Computed values

Calculations on the reaction O-H* + RuCp2 → O-Ru(C5H5)* + CpH (RuCp2 = bis(cyclopentadienyl)ruthenium) at a full inhibitor layer of acetic acid (bound by AcOH + OH* → C2H3O2* + H2O; 3.4 per nm²) on amorphous SiO$_2$ with 4.1×10¹⁴ OH/cm² (1.45 nm² supercell) with r2SCAN+rVV10 (remark: an unconfirmed saddle; one patch of a glass that a learned potential made; the slab has a lower form) yield a length of the reacting H–C bond in the transition-state structure of 1.47 Å, a length of the reacting Ru–O bond in the transition-state structure of 2.43 Å, a length of the reacting O–H bond in the transition-state structure of 1.20 Å, a smallest of 5 reacting Ru–C interatomic distances at the saddle point of 2.32 Å and a reacting Ru-C distance at the transition state, longest of 5 of 3.64 Å.